| Formula | Symmetry | Method | Remark | Result |
|---|---|---|---|---|
| L10 MnGa | P4/mmm | r²SCAN | - | bulk modulus 101 GPa |
| Li$_2$Ga$_7$ | C2/m | r2SCAN+rVV10 | with most of the surface rearranged | elongation of the equilibrium shape 1.03; flatness of the equilibrium shape 1.092; share of the equilibrium shape on its main form of face 13 %; mean surface energy of the equilibrium shape 1.00 J/m²; formation energy of a 5 nm particle -0.074 eV per atom; sphericity of the equilibrium shape 0.96 |